Computed values

[PBE0-D3(BJ) on r2SCAN+rVV10 geometries] amorphous SiO2 (low density), one Xe atom, lowest-energy interstitial site of one cell, centre 3.6 Å from the nearest pristine host atom, shortest contact with the host Xe···O 3.62 Å (remark: not checked against measurements; the glass is a bond-switching model): solution energy (from the free gas, negative if bound) = -0.39 eV